First-principles data

Ru substituting for Mo at the coincidence interface of tetragonal MoSi2(110) with β-Si3N4(0001), one solute atom per 0.53 nm², matched at 3:1 surface cells, rotated by 29.9°, Si3N4 strained by 3.1% and 2.8% / GGA-PBEsol (remark: not checked against measurements; an idealized interface, with no sites tried inside the Si3N4) / E_seg,min (from a substitutional site in bulk MoSi2, negative if bound): -2.28 eV
Si substituting for Mo at the (211) twin boundary in C11b MoSi2, in place of an molybdenum atom 1.1 Å from the boundary plane, one antisite atom per 0.85 nm² / r²SCAN (remark: not checked against measurements; the antisite atom relaxes over 1 Å off that site) / segregation energy relative to a substitutional site in bulk MoSi2 (negative = favorable segregation): -2.23 eV